## Heusler Ni2VAl, (111) facet, nonmagnetic calculation
PBEsol results
workfunction: 4.6 eV

## trigonal Ti2NbC3 [P-3m1], (10-12) facet
r²SCAN results
workfunction: 3.9 eV

## cubic scandium dodecaboride, (331) facet
r²SCAN results
workfunction: 4.2 eV

## cubic TiNbTc2 [Fm-3m], (210) facet
r2SCAN+rVV10 results
workfunction: 4.1 eV